DFT results

[r2SCAN+rVV10] fluorinated alpha-Al2O3(0001), 15.3 F/nm², ligand transfer F* + Al(CH3)3 → CH3* + AlF(CH3)2, which hands CH3 to a top Al atom (originally bonded to 3 O and 3 F; already with 1 CH3 in place of as many F), lateral cell area of 1.37 nm² (remark: a surface atom is also pulled from its site; other bonds change too; the product has a lower form): zero-point correction to the reaction energy (from the separated reactants to the separated products) = 0.01 eV
[r2SCAN+rVV10] clean Ta(110), reaction F* + SiF3* → SiF4 (ligand's removal by a reducing agent's fragment; following SiF4 → SiF3* + F*; the grafted Si is bonded to three Ta of the surface), 1.23 nm² slab cell (remark: other bonds change too): zero-point correction to the reaction energy (to the separated products) = 0.04 eV
[r2SCAN+rVV10] Si0.5Ge0.5(100)-(2×1), with one H on each dimer atom, etch step H(g) → H (on its neighbour Si), with the surface's Ge-Si parted (the first reaction of H• near the Ge-Si dimer bond of (*Si)2(*SiH)GeH), near the site: one Si atom starts bonded to H at 1.49, Ge at 2.38, Ge at 2.39, Ge at 2.44 Å, 1.22 nm² cell (remark: one random arrangement of the alloy): zero-point correction to the reaction energy (from the separated reactants to the product) = 0.20 eV
[r2SCAN+rVV10] (110)-oriented germanium in which every top surface atom carries one H atom, etch step (*Ge)(*GeH)2GeH + H(g) → Ge-H-Ge, with the radical bridging the two atoms whose bond has parted (H• breaking the Ge-Ge chain bond), periodic slab with a lateral area of 1.36 nm²: zero-point correction to the reaction energy (from the separated reactants to the product) = 0.09 eV
[r2SCAN+rVV10] LiF (100), ligand transfer F* + BF2Cl → Cl* + BF3, which hands Cl to a top Li atom (originally bonded to 5 F), lateral cell area of 1.18 nm² (remark: the product has a lower form): zero-point correction to the reaction energy (from the separated reactants to the separated products) = 0.05 eV
[r2SCAN+rVV10] bare GaN(10-10), reaction H2S → SH* + H* (dissociative adsorption), 0.99 nm² cell: zero-point correction to the reaction energy (from the separated reactants to the product) = 0.17 eV
[r2SCAN+rVV10] bare bixbyite Y2O3(111) surface, ligand transfer O* + PCl3 → O-PCl2* + Cl*, which hands Cl to a top Y atom (originally bonded to 5 O), lateral cell area of 1.94 nm² (remark: the ligand ends on another atom): zero-point correction to the reaction energy (from the separated reactants to the product) = 0.04 eV
[r2SCAN+rVV10] α-cristobalite SiO2(101) with 4.9 single silanols per nm², reaction O-Ta(NMe2)4* + OH → O-Ta(NMe2)3(NMeCH2)* + H2O (hydrogen abstraction by a radical; following O-H* + Ta(NMe2)5 → O-Ta(NMe2)4* + HNMe2; the grafted Ta is bonded to one O of the surface), 1.63 nm² cell: zero-point correction to the reaction energy (from the separated reactants to the separated products) = 0.00 eV